Calculations on a two-dimensional (2D) nanosheet of U₄O₈BrCl₃ with SevenNet-l3i5 (machine-learned potential) yield a mixing energy relative to isostructural UO₂Br and UO₂Cl sheets of 0.227 meV per atom.